- CsLiSO4 (P6_3, no. 173): DFT-PBE lowest ω_opt(Γ) (< 0 if imaginary) 51.08 cm-1, ⟨ε∞⟩ 2.358, direction-averaged n(0) 1.536, signed birefringence (nε − nω) -0.003